Relaxed structures from a DFT study of the Al vacancy at the As core of the 30° Shockley partial in AlAs (F-43m)

They can include metastable forms and reference structures, such as a clean host or a free molecule. Learned potentials proposed many of the starting structures, and made any amorphous part.

The defect in the dipole's cell (Al287As288, charge -1), relaxed in r2SCAN:
575
Lattice="21.4726 -19.6914 0.9582 20.3661 19.6914 -0.876 0 0 16.0645" pbc="T T T"
As 12.512 9.404 -0.396
Al 14.847 10.222 -0.267
Al 28.763 10.229 -0.301
As 17.202 6.124 -0.225
As 24.181 6.126 -0.18
Al 19.528 6.94 -0.185
Al 26.493 6.941 -0.23
As 19.51 9.401 -0.193
As 26.46 9.396 -0.228
Al 21.831 10.219 -0.182
As 14.878 12.688 -0.235
Al 17.211 13.507 -0.155
Al 24.153 13.5 -0.165
As 21.838 12.679 -0.141
As 17.28 15.968 -0.061
As 24.182 15.959 -0.081
Al 19.615 16.805 -0.035
Al 26.904 -2.864 0.214
As 12.833 -0.554 0.154
Al 12.996 -2.967 0.346
As 31.693 -3.598 0.364
Al 10.733 -6.322 0.496
Al 31.672 -6.084 0.464
As 10.759 -3.928 0.53
As 8.392 -7.026 0.616
Al 6.119 -2.894 0.741
Al 34.049 -2.82 0.825
As 6.178 -0.426 0.87
Al 3.937 0.441 0.962
As 41.286 -0.422 1.07
Al 38.985 0.411 1.134
As 34.214 -0.376 1.228
As 4.247 2.886 1.203
Al 6.615 3.673 1.259
As 6.662 6.137 1.357
Al 34.545 3.75 1.48
As 34.584 6.199 1.519
Al 9.02 6.896 1.505
As 11.425 2.768 1.629
As 32.237 3.02 1.635
Al 11.348 10.257 1.589
Al 13.736 3.65 1.743
As 13.697 6.119 1.681
Al 29.952 7.003 1.663
As 29.935 9.446 1.688
Al 27.719 3.678 1.825
As 20.696 6.123 1.831
As 27.659 6.138 1.771
Al 16.026 6.94 1.77
Al 23.015 6.939 1.827
As 16.018 9.404 1.754
As 22.986 9.396 1.823
Al 18.346 10.222 1.813
Al 25.302 10.21 1.789
As 25.292 12.664 1.828
As 9.555 -0.665 1.922
As 30.08 -0.429 1.913
As 18.433 2.852 1.863
As 25.415 2.855 1.885
Al 20.754 3.665 1.885
As 18.366 12.684 1.855
Al 20.689 13.507 1.877
Al 23.066 16.804 1.949
As 16.221 -0.421 2.033
As 23.244 -0.424 2.022
Al 18.546 0.396 2.014
Al 25.551 0.398 1.993
As 20.744 15.968 1.967
Al 11.747 0.354 2.111
As 18.762 -16.816 2.212
Al 21.079 -15.987 2.17
As 21.145 -13.526 2.248
Al 21.133 -6.148 2.246
As 21.072 -3.692 2.172
Al 16.417 -2.873 2.207
Al 23.389 -2.878 2.172
Al 16.526 -12.687 2.313
Al 23.47 -12.709 2.25
As 16.527 -10.232 2.341
As 23.491 -10.247 2.279
Al 18.841 -9.419 2.289
Al 25.82 -9.434 2.314
As 18.817 -6.963 2.271
As 25.811 -6.972 2.287
As 28.096 -3.691 2.261
Al 30.42 -2.831 2.299
Al 32.213 0.667 2.302
As 30.503 -10.303 2.441
Al 14.179 -6.188 2.379
Al 28.14 -6.151 2.354
As 14.14 -3.741 2.36
Al 11.892 -9.461 2.482
As 11.877 -7.02 2.524
As 32.841 -6.951 2.501
Al 9.563 -3.056 2.471
Al 7.234 -6.219 2.637
Al 35.185 -6.162 2.721
As 7.244 -3.776 2.705
As 35.243 -3.7 2.813
Al 7.48 0.397 2.799
Al 37.597 -2.887 2.912
As 2.853 -0.422 2.981
Al 0.561 0.418 3.037
As 37.822 -0.431 3.119
Al 35.52 0.374 3.218
As 7.81 2.819 3.267
As 35.666 2.857 3.449
Al 10.187 3.576 3.564
As 10.181 6.064 3.562
Al 33.431 6.993 3.551
As 12.513 9.411 3.622
Al 31.142 3.821 3.677
As 31.101 6.253 3.669
Al 12.509 6.93 3.666
Al 28.777 10.239 3.712
As 14.932 2.848 3.797
As 28.885 2.857 3.821
As 17.205 6.127 3.794
As 24.186 6.13 3.833
Al 19.531 6.942 3.833
Al 26.498 6.952 3.783
As 19.512 9.403 3.824
As 26.468 9.409 3.787
Al 14.846 10.229 3.75
Al 21.834 10.222 3.835
As 14.87 12.697 3.784
As 21.937 2.853 3.902
Al 17.26 3.667 3.858
Al 24.247 3.671 3.884
As 21.845 12.684 3.875
Al 17.204 13.509 3.865
Al 24.162 13.505 3.852
As 24.214 15.97 3.932
As 19.763 -0.421 4.018
As 26.683 -0.424 4.034
Al 22.069 0.398 4.011
Al 28.988 0.379 3.957
As 17.262 15.97 3.964
Al 19.594 16.803 3.986
Al 15.072 0.398 4.056
As 22.226 -16.811 4.172
Al 17.601 -15.992 4.235
Al 24.56 -15.984 4.175
As 17.599 -3.695 4.211
As 24.57 -3.698 4.203
Al 19.903 -2.874 4.171
Al 26.893 -2.871 4.235
As 12.755 -0.442 4.232
As 17.666 -13.525 4.308
As 24.632 -13.523 4.26
Al 19.983 -12.705 4.265
Al 26.969 -12.713 4.314
As 19.998 -10.243 4.295
As 26.998 -10.246 4.333
Al 22.32 -9.427 4.283
As 22.302 -6.967 4.263
Al 17.657 -6.151 4.283
Al 24.628 -6.155 4.281
Al 12.957 -2.892 4.342
Al 15.375 -9.434 4.37
Al 29.338 -9.436 4.426
As 15.355 -6.986 4.371
As 29.348 -6.955 4.382
As 31.707 -3.589 4.374
As 13.069 -10.259 4.46
Al 10.695 -6.167 4.524
Al 31.676 -6.08 4.474
As 8.394 -7.003 4.63
As 10.653 -3.689 4.561
Al 6.173 -2.906 4.752
Al 34.087 -2.85 4.827
As 6.411 -0.44 4.866
Al 32.282 0.666 4.891
Al 4.086 0.412 4.965
As 41.221 -0.423 5.101
Al 38.924 0.413 5.17
As 4.263 2.872 5.214
As 34.424 -0.442 5.262
Al 6.614 3.676 5.266
As 6.663 6.143 5.366
Al 34.568 3.755 5.483
As 34.593 6.203 5.542
Al 9.007 6.934 5.532
Al 11.348 10.268 5.604
As 11.39 2.786 5.67
As 32.28 2.997 5.657
As 13.692 6.118 5.704
Al 29.948 7.015 5.694
As 29.936 9.457 5.71
Al 13.734 3.649 5.777
Al 27.711 3.684 5.813
As 20.707 6.132 5.847
As 27.657 6.144 5.784
Al 16.026 6.941 5.788
Al 23.024 6.944 5.842
As 16.018 9.406 5.768
As 22.992 9.401 5.839
Al 18.348 10.222 5.829
Al 25.307 10.213 5.806
As 25.296 12.668 5.848
As 18.46 2.86 5.881
As 25.408 2.857 5.896
Al 20.775 3.674 5.903
As 18.368 12.684 5.868
Al 20.692 13.508 5.89
As 16.328 -0.423 6.03
As 23.219 -0.426 6.044
As 30.272 -0.364 5.955
Al 18.619 0.406 6.019
Al 25.519 0.399 6.021
As 20.748 15.969 5.974
Al 23.068 16.808 5.955
As 18.747 -16.815 6.228
Al 21.066 -15.985 6.188
As 21.069 -3.692 6.196
Al 16.436 -2.876 6.213
Al 23.385 -2.878 6.192
As 21.14 -13.523 6.264
Al 16.532 -12.683 6.336
Al 23.465 -12.7 6.266
As 23.492 -10.238 6.293
Al 18.843 -9.417 6.311
Al 25.823 -9.424 6.331
As 18.816 -6.96 6.297
As 25.819 -6.961 6.302
Al 21.133 -6.148 6.267
As 14.143 -3.716 6.326
As 28.121 -3.669 6.272
Al 30.45 -2.795 6.31
Al 11.658 0.394 6.288
As 16.53 -10.228 6.376
Al 14.186 -6.169 6.378
Al 28.151 -6.135 6.365
As 30.498 -10.277 6.461
Al 11.895 -9.458 6.469
As 11.887 -7.016 6.479
As 32.838 -6.943 6.518
Al 7.239 -6.217 6.662
Al 35.182 -6.157 6.747
Al 9.544 -3.012 6.678
As 7.236 -3.772 6.752
As 35.23 -3.695 6.855
Al 37.584 -2.878 6.941
As 2.869 -0.416 6.942
Al 0.575 0.42 7.014
Al 7.373 0.438 6.989
As 37.775 -0.419 7.18
As 9.547 -0.602 7.28
Al 35.472 0.434 7.307
As 7.78 2.864 7.295
As 35.666 2.893 7.478
Al 10.172 3.616 7.602
As 10.172 6.097 7.577
Al 33.426 7.01 7.568
As 12.514 9.425 7.637
Al 31.121 3.761 7.669
As 31.111 6.213 7.676
Al 12.507 6.948 7.684
Al 28.772 10.241 7.732
As 14.967 2.864 7.809
As 28.852 2.885 7.828
As 17.219 6.144 7.809
Al 26.499 6.948 7.802
Al 19.542 6.953 7.849
As 19.517 9.411 7.84
As 26.468 9.404 7.805
Al 14.852 10.232 7.766
As 14.88 12.696 7.798
Al 29.022 0.434 7.908
As 21.947 2.856 7.923
Al 17.284 3.688 7.87
Al 24.256 3.675 7.904
As 24.188 6.132 7.852
Al 21.838 10.225 7.851
As 21.84 12.685 7.892
Al 17.214 13.512 7.879
Al 24.156 13.502 7.869
As 24.18 15.961 7.949
As 26.72 -0.413 8.021
Al 15.239 0.419 8.045
Al 22.067 0.4 8.045
As 17.281 15.972 7.973
Al 19.616 16.807 8.002
As 19.762 -0.414 8.06
As 22.228 -16.81 8.18
Al 24.56 -15.983 8.183
As 17.585 -3.685 8.24
As 24.58 -3.69 8.217
Al 19.895 -2.869 8.194
Al 26.905 -2.863 8.244
As 12.996 -0.446 8.166
Al 17.61 -15.987 8.26
As 17.673 -13.524 8.328
As 24.63 -13.522 8.269
Al 19.988 -12.702 8.284
Al 26.967 -12.715 8.328
As 20.006 -10.241 8.312
As 26.996 -10.247 8.349
Al 22.326 -9.424 8.302
As 22.31 -6.964 8.28
Al 17.646 -6.141 8.305
Al 24.634 -6.149 8.297
Al 15.359 -9.406 8.392
Al 29.33 -9.422 8.444
As 15.329 -6.945 8.4
As 29.341 -6.946 8.4
As 31.693 -3.594 8.395
Al 13.02 -2.903 8.352
As 13.048 -10.226 8.482
Al 10.748 -6.294 8.529
Al 31.672 -6.079 8.494
As 8.406 -7.011 8.646
As 10.784 -3.885 8.551
Al 6.114 -2.895 8.772
Al 34.049 -2.818 8.857
As 6.166 -0.423 8.92
Al 3.926 0.444 9.008
As 41.288 -0.421 9.113
Al 38.987 0.41 9.171
As 4.238 2.891 9.235
As 34.214 -0.374 9.26
Al 6.602 3.688 9.3
As 6.654 6.153 9.39
Al 34.546 3.75 9.513
As 11.44 2.835 9.639
As 34.586 6.2 9.554
Al 8.998 6.953 9.55
Al 11.348 10.272 9.623
As 32.237 3.021 9.669
As 13.709 6.152 9.711
Al 29.956 7.016 9.697
As 29.941 9.463 9.723
As 9.634 -0.59 9.81
Al 13.761 3.69 9.779
As 27.664 6.147 9.805
Al 16.04 6.96 9.804
As 16.027 9.421 9.786
Al 18.355 10.233 9.847
Al 25.313 10.225 9.821
As 30.078 -0.428 9.945
As 18.467 2.869 9.898
As 25.419 2.859 9.919
Al 20.78 3.68 9.919
Al 27.722 3.684 9.858
As 20.712 6.138 9.864
Al 23.028 6.952 9.86
As 22.999 9.41 9.855
As 18.372 12.694 9.888
As 25.309 12.681 9.859
Al 20.696 13.514 9.911
Al 25.556 0.402 10.027
As 20.754 15.974 10.002
Al 23.077 16.809 9.988
As 16.317 -0.4 10.103
As 23.249 -0.42 10.06
Al 11.838 0.432 10.127
Al 18.611 0.416 10.066
As 18.762 -16.817 10.245
Al 21.078 -15.986 10.206
As 21.076 -3.689 10.209
Al 16.424 -2.852 10.247
Al 23.392 -2.875 10.207
As 21.146 -13.525 10.282
Al 16.527 -12.685 10.348
Al 23.47 -12.707 10.286
As 23.493 -10.246 10.312
Al 18.845 -9.417 10.323
Al 25.821 -9.431 10.35
As 18.821 -6.96 10.307
As 25.811 -6.97 10.321
Al 21.137 -6.146 10.281
As 28.096 -3.689 10.294
Al 30.42 -2.83 10.332
Al 32.212 0.668 10.333
As 16.531 -10.229 10.378
Al 14.168 -6.11 10.422
Al 28.141 -6.148 10.388
As 14.113 -3.639 10.413
As 30.494 -10.262 10.477
Al 11.895 -9.428 10.519
As 32.842 -6.94 10.534
Al 9.581 -2.982 10.481
As 11.877 -6.977 10.568
Al 7.251 -6.193 10.667
As 7.27 -3.745 10.727
Al 35.187 -6.156 10.754
As 35.244 -3.695 10.846
Al 7.537 0.421 10.798
Al 37.599 -2.885 10.946
As 2.87 -0.419 11.034
Al 0.573 0.419 11.08
As 37.821 -0.43 11.153
Al 35.519 0.374 11.251
As 7.832 2.842 11.28
As 35.667 2.857 11.481
Al 10.213 3.626 11.59
As 10.18 6.11 11.576
Al 33.432 7.002 11.581
Al 31.143 3.825 11.709
As 31.103 6.259 11.7
Al 12.512 6.949 11.698
As 12.516 9.427 11.654
Al 28.786 10.266 11.746
As 14.969 2.88 11.809
As 17.22 6.146 11.825
Al 26.504 6.965 11.816
As 26.478 9.424 11.82
Al 14.85 10.237 11.784
As 14.873 12.704 11.817
As 21.945 2.859 11.94
As 28.886 2.86 11.855
Al 17.282 3.688 11.884
Al 24.253 3.679 11.919
As 24.193 6.139 11.867
Al 19.542 6.956 11.865
As 19.522 9.416 11.856
Al 21.843 10.233 11.868
As 21.857 12.694 11.908
Al 17.207 13.513 11.898
Al 24.177 13.518 11.885
Al 15.04 0.424 12.05
Al 28.989 0.382 11.991
As 17.266 15.973 11.997
As 24.243 15.983 11.965
Al 19.599 16.805 12.02
As 19.782 -0.416 12.077
As 26.685 -0.422 12.069
Al 22.081 0.403 12.057
As 22.228 -16.81 12.207
Al 24.561 -15.985 12.214
As 17.597 -3.688 12.25
As 24.572 -3.697 12.238
Al 19.902 -2.87 12.207
Al 17.602 -15.993 12.268
As 17.669 -13.527 12.339
As 24.632 -13.523 12.296
Al 19.985 -12.705 12.298
As 20.001 -10.243 12.327
Al 22.323 -9.426 12.317
As 22.305 -6.967 12.297
Al 24.63 -6.154 12.316
Al 17.657 -6.142 12.316
Al 26.895 -2.87 12.27
As 12.706 -0.215 12.323
Al 26.969 -12.711 12.355
As 26.998 -10.244 12.37
Al 15.372 -9.415 12.396
As 15.349 -6.961 12.393
As 29.347 -6.948 12.42
As 31.707 -3.587 12.407
Al 12.923 -2.697 12.405
As 13.069 -10.247 12.489
Al 29.335 -9.427 12.471
Al 31.677 -6.077 12.51
Al 10.696 -6.085 12.56
As 10.646 -3.586 12.604
As 8.408 -6.97 12.664
Al 6.207 -2.885 12.788
Al 34.086 -2.849 12.86
As 6.505 -0.426 12.901
Al 32.282 0.666 12.922
Al 4.149 0.409 13.004
As 41.222 -0.422 13.135
Al 38.925 0.414 13.203
As 4.28 2.87 13.244
As 34.422 -0.442 13.295
Al 6.634 3.664 13.295
As 6.673 6.134 13.399
Al 34.568 3.755 13.513
As 11.408 2.715 13.572
As 34.593 6.204 13.57
Al 9.02 6.919 13.575
Al 11.348 10.265 13.641
As 32.28 2.998 13.687
As 13.69 6.109 13.725
Al 29.948 7.02 13.724
As 29.936 9.463 13.74
Al 13.7 3.624 13.763
Al 27.711 3.686 13.847
As 27.657 6.147 13.816
Al 16.022 6.936 13.816
As 16.018 9.403 13.8
Al 25.312 10.224 13.838
As 18.452 2.861 13.915
As 25.409 2.858 13.932
Al 20.768 3.673 13.937
As 20.707 6.132 13.88
Al 23.024 6.947 13.875
As 22.997 9.406 13.871
Al 18.348 10.222 13.861
As 18.371 12.684 13.9
As 25.31 12.682 13.881
Al 20.695 13.509 13.922
As 16.284 -0.416 14.046
As 30.273 -0.364 13.988
As 20.757 15.971 14.005
Al 23.08 16.809 13.984
As 23.223 -0.425 14.088
Al 18.583 0.405 14.055
Al 25.521 0.4 14.058
Al 21.069 -15.986 14.223
As 21.07 -3.692 14.229
Al 16.41 -2.865 14.242
Al 23.385 -2.878 14.226
As 18.748 -16.814 14.262
As 21.142 -13.524 14.298
Al 23.466 -12.701 14.302
As 23.493 -10.24 14.328
Al 18.844 -9.416 14.341
As 18.817 -6.96 14.326
As 25.82 -6.962 14.337
Al 21.133 -6.148 14.299
As 14.111 -3.687 14.34
As 28.122 -3.669 14.307
Al 30.45 -2.795 14.344
Al 16.532 -12.683 14.362
As 16.531 -10.227 14.395
Al 25.824 -9.426 14.368
Al 14.174 -6.141 14.395
Al 28.151 -6.134 14.404
As 30.501 -10.287 14.499
Al 11.892 -9.443 14.494
As 11.878 -6.999 14.499
As 32.839 -6.945 14.552
Al 7.253 -6.186 14.697
Al 35.181 -6.158 14.781
As 7.271 -3.738 14.793
Al 9.571 -2.889 14.763
As 35.23 -3.695 14.888
Al 37.583 -2.878 14.973
As 2.886 -0.415 14.961
Al 0.587 0.419 15.04
Al 7.52 0.395 15.054
As 37.772 -0.419 15.211
Al 35.47 0.435 15.339
As 7.792 2.841 15.322
As 9.771 -0.517 15.503
As 35.665 2.893 15.509
Al 10.208 3.476 15.566
As 10.193 6.009 15.592
Al 33.425 7.006 15.594
Al 31.12 3.759 15.699
As 31.11 6.21 15.705
Al 12.502 6.92 15.708
As 14.917 2.841 15.82
Al 29.024 0.433 15.941
As 28.852 2.883 15.86
Al 17.244 3.661 15.895
Al 24.248 3.669 15.937
Al 15.076 0.386 16.011
As 21.936 2.851 15.957
As 19.737 -0.419 16.09
As 26.722 -0.414 16.056
Al 22.048 0.395 16.078
As 22.236 -16.811 16.212
Al 24.572 -15.989 16.213
As 24.58 -3.692 16.25
Al 19.885 -2.872 16.221
Al 17.609 -15.986 16.291
As 24.635 -13.527 16.301
Al 19.986 -12.703 16.315
As 20.004 -10.242 16.343
Al 22.324 -9.425 16.334
As 22.309 -6.966 16.312
Al 24.633 -6.151 16.33
Al 17.642 -6.144 16.332
As 17.576 -3.688 16.261
As 17.671 -13.523 16.357
Al 26.975 -12.725 16.359
As 26.999 -10.255 16.383
Al 15.36 -9.416 16.41
As 15.329 -6.96 16.404
As 29.343 -6.956 16.436
As 13.047 -10.231 16.502
Al 29.335 -9.436 16.483
